Computed values

PET-OMat-S (machine-learned potential) gives hexagonal Li2Co3NbO8 (P63mc) (uniaxial [11-20] strain of -1.2%) a volume of 9.6 Å³/atom.